First-principles data

compound & system & functional & remark & result \\
\hline
a-Si$_2$N$_2$O slab carrying 1.7 NH$_2$, 3.4 OH and 3.4 NH per nm² of surface & etch step (*N)(*O)2Si(NH2) + HF(g) → (*N)(*O)2SiF + NH3(g) (HF replacing NH2), at the Si that starts bonded to O at 1.63, O at 1.64, N at 1.71 and N at 1.72 Å, whose 1.71 Å bond breaks, 1.18 nm² cell & transition-state theory on r²SCAN+rVV10 & this method missed its lab check on barriers; its edge-sharing tetrahedra may be unusually reactive; one patch of a glass that a learned potential made; one site of one small amorphous model; the surface is metastable, as it has a lower form & log10 of the reaction rate per free site in s⁻¹ from the gas phase at 1 Torr and 600 °C 4.0; log10 k (k in s⁻¹, reaction from the adsorbed state, 25 °C) 2.0; log10 k (k in s⁻¹, reaction from the adsorbed state, 250 °C) 6.7; log10 k (k in s⁻¹, reaction from the adsorbed state, 600 °C) 9.3 \\
a-Al$_2$O$_3$ with a surface fluorine concentration of 7.2 at./nm² & etch step HCl(g) → Cl (on 1 Al) + H (on 1 O), with the surface's O-Al and O-Al parted (HCl splitting its H-Cl bond, starting over Al and O), 1.11 nm² cell & transition-state theory on HSE06-D3(BJ)//r²SCAN+rVV10 & not checked against measurements; a lower path may exist; a surface atom is also pulled from its site; one patch of a glass that a learned potential made; the surface is metastable, as it has a lower form & log10 of the reaction rate per free site in s⁻¹ from the gas phase at 1 Torr and 250 °C 4.8; log10 of the reaction rate per free site in s⁻¹ from the gas phase at 1 Torr and 600 °C 4.0; log10 k (k in s⁻¹, reaction from the adsorbed state, 25 °C) 6.1; log10 k (k in s⁻¹, reaction from the adsorbed state, 250 °C) 9.1; log10 k (k in s⁻¹, reaction from the adsorbed state, 600 °C) 10.7 \\
hydroxylated (101) face of α-cristobalite (SiO$_2$) bearing 4.9 Q³ silanols per nm² & etch step (*CH2)2(*O)SiF + H2O(g) → (*CH2)2SiF(OH) + *OH (H2O breaking the Si-O back bond; CH2 in place of two of the site's O neighbours), 1.63 nm² cell & transition-state theory on HSE06-D3(BJ)//r²SCAN+rVV10 & r2SCAN+rVV10 missed its lab check on barriers & log10 of the reaction rate per free site in s⁻¹ from the gas phase at 1 Torr and 25 °C -19.4; log10 of the reaction rate per free site in s⁻¹ from the gas phase at 1 Torr and 250 °C -10.4; log10 of the reaction rate per free site in s⁻¹ from the gas phase at 1 Torr and 600 °C -5.5; log10 k (k in s⁻¹, reaction from the adsorbed state, 25 °C) -19.0; log10 k (k in s⁻¹, reaction from the adsorbed state, 250 °C) -5.9; log10 k (k in s⁻¹, reaction from the adsorbed state, 600 °C) 1.0 \\
hydroxylated MgO(111), with 13.1 bridging OH per nm² & reaction O-H* + TiCl4 → O-TiCl3* + HCl (first ligand exchange), 0.91 nm² cell & transition-state theory on RPBE//r²SCAN+rVV10 & r2SCAN+rVV10 missed its lab check on barriers; a lower path may exist; the path was followed in a higher electronic state; the saddle may be that of another motion & log10 of the reaction rate per free site in s⁻¹ from the gas at 1 Torr and 200 °C -3.8; log10 of the reaction rate per free site in s⁻¹ from the gas at 1 Torr and 300 °C -2.8; log10 of the reaction rate per free site in s⁻¹ from the gas at 1 Torr and 400 °C -2.1 \\
Cl-covered Ge(110) & reaction PH3(g) + Cl* → PH2* + HCl(g) (exchange with a surface group; the two bonds swap partners) at a surface Ge atom, 1.36 nm² cell & transition-state theory on HSE06-D3(BJ)//r²SCAN+rVV10 & not checked against measurements; includes the strain of a crowded layer & log10 of the reaction rate per free site in s⁻¹ from the gas at 1 Torr and 300 °C -15.4; log10 of the reaction rate per free site in s⁻¹ from the gas at 1 Torr and 400 °C -12.8; log10 of the reaction rate per free site in s⁻¹ from the gas at 1 Torr and 500 °C -10.9; log10 of the surface reaction rate constant in s⁻¹, starting from the adsorbed state, at 300 °C -8.3 \\
Si(100)(2×1)-Cl, one Cl atop each dimer atom & etch step (*Si)SiCl3 + Br(g) → *Si• + SiBrCl3(g) (Br• breaking the last Si-Si back bond; once the site has reacted with 2 Cl2), 1.18 nm² cell & transition-state theory on HSE06-D3(BJ)//r²SCAN+rVV10 & this method missed its lab check on barriers; a lower path may exist; includes the strain of a crowded layer; semilocal DFT tends to lower or remove radicals' barriers; without the halogen atom's spin-orbit coupling & log10 of the reaction rate per free site (s⁻¹) from the gas at 1 Torr and 25 °C -4.1; log10 of the reaction rate per free site (s⁻¹) from the gas at 1 Torr and 250 °C -0.5; log10 of the reaction rate per free site (s⁻¹) from the gas at 1 Torr and 600 °C 1.5 \\
bare TiO$_2$ anatase (001) & etch step CH2F2(g) → CH2 (on 2 O) + 2 F (each on 1 Ti), with the surface's Ti-O and Ti-O parted (CH2F2 breaking its C-F bond), 1.28 nm² cell & transition-state theory on ωB97M-V//r²SCAN+rVV10 & not checked against measurements; the surface is metastable, as it has a lower form & log10 of the reaction rate per free site (s⁻¹) from the gas at 1 Torr and 25 °C -1.0; log10 of the reaction rate per free site (s⁻¹) from the gas at 1 Torr and 250 °C -0.3; log10 of the reaction rate per free site (s⁻¹) from the gas at 1 Torr and 600 °C 0.4; log10 of the surface reaction rate constant in s⁻¹ at 25 °C, from the adsorbed state -0.1; log10 of the surface reaction rate constant in s⁻¹ at 250 °C, from the adsorbed state 5.3; log10 of the surface reaction rate constant in s⁻¹ at 600 °C, from the adsorbed state 8.2 \\
TiN(111) terminated by a full NH layer at the next N lattice sites & reaction N-TiBr3* + NH3 → N-TiBr2(NH2)* + HBr (co-reactant's ligand exchange; following N-H* + TiBr4 → N-TiBr3* + HBr; the grafted Ti is bonded to one N and two NH of the surface), 0.93 nm² cell & transition-state theory on r²SCAN+rVV10 & this method missed its lab check on barriers; a higher saddle may lie on the way; a lower path may exist; the products lie above the transition state & log10 of the reaction rate per free site in s⁻¹ from the gas at 1 Torr and 100 °C -10.1; log10 of the reaction rate per free site in s⁻¹ from the gas at 1 Torr and 200 °C -7.4; log10 of the reaction rate per free site in s⁻¹ from the gas at 1 Torr and 300 °C -5.6; log10 of the reaction rate per free site in s⁻¹ from the gas at 1 Torr and 400 °C -4.3; log10 of the surface reaction rate constant in s⁻¹, starting from the adsorbed state, at 100 °C -8.8; log10 of the surface reaction rate constant in s⁻¹, starting from the adsorbed state, at 200 °C -4.4 \\
β-Si3N4(0001) with 6.0 NH2 and 6.0 NH per nm² & reaction N-H* + SiBr4 → N-SiBr3* + HBr (first ligand exchange), 1.50 nm² cell & transition-state theory on rev-vdW-DF2//r²SCAN+rVV10 & r2SCAN+rVV10 missed its lab check on barriers & log10 of the reaction rate per free site (s⁻¹) from the gas phase at 1 Torr and 100 °C 0.1; log10 of the reaction rate per free site (s⁻¹) from the gas phase at 1 Torr and 200 °C 0.1; log10 of the reaction rate per free site (s⁻¹) from the gas phase at 1 Torr and 300 °C 0.1; log10 of the reaction rate per free site (s⁻¹) from the gas phase at 1 Torr and 400 °C 0.2; base-10 logarithm of the forward reaction rate constant (s⁻¹) from the adsorbed complex at 100 °C 7.4; base-10 logarithm of the forward reaction rate constant (s⁻¹) from the adsorbed complex at 200 °C 8.4 \\
otherwise hydrogen-terminated Ge(001) 2x1 surface & reaction SiHCl3(g) → SiHCl2* + Cl* (dissociative adsorption; SiHCl2 goes to the Ge atom and Cl to the Sn atom) at neighbouring atoms of two dimers in one row (bare Ge and bare Sn), 2.56 nm² cell & transition-state theory on RPBE//r²SCAN+rVV10 & r2SCAN+rVV10 missed its lab check on barriers & log10 of the reaction rate per free site in s⁻¹ from the gas at 1 Torr and 300 °C -6.8; log10 of the reaction rate per free site in s⁻¹ from the gas at 1 Torr and 400 °C -5.6; log10 of the reaction rate per free site in s⁻¹ from the gas at 1 Torr and 500 °C -4.7 \\
InN(000$\bar{1}$)-(2×2)-In_ad, clean surface & reaction H2(g) → H* + H* (dissociative adsorption; H goes to the N rest atom and H to the In adatom) at an adatom and the nearest rest atom (bare In and bare N), 1.30 nm² cell & transition-state theory on rev-vdW-DF2//r²SCAN+rVV10 & r2SCAN+rVV10 missed its lab check on barriers & log10 of the reaction rate per free site in s⁻¹ from the gas at 1 Torr and 400 °C 2.3; log10 of the reaction rate per free site in s⁻¹ from the gas at 1 Torr and 550 °C 2.5; log10 of the reaction rate per free site in s⁻¹ from the gas at 1 Torr and 700 °C 2.7 \\
otherwise unpassivated GaN(10$\bar{1}$0) surface & reaction N2H4(g) + C2H5* → N2H3* + C2H6(g) (exchange with a surface group; the molecule's H atom bonds to the surface group's C atom, and the rest of the molecule stays on the surface) at a surface Ga atom, a neighbouring N bears H, 1.32 nm² cell & transition-state theory on ωB97M-V//r²SCAN+rVV10 & not checked against measurements & log10 of the reaction rate per free site in s⁻¹ from the gas at 1 Torr and 700 °C 1.0; log10 of the reaction rate per free site in s⁻¹ from the gas at 1 Torr and 900 °C 1.1; log10 of the reaction rate per free site in s⁻¹ from the gas at 1 Torr and 1100 °C 1.2; log10 of the surface reaction rate constant in s⁻¹, starting from the adsorbed state, at 700 °C 2.7; log10 of the surface reaction rate constant in s⁻¹, starting from the adsorbed state, at 900 °C 4.6; log10 of the surface reaction rate constant in s⁻¹, starting from the adsorbed state, at 1100 °C 5.9 \\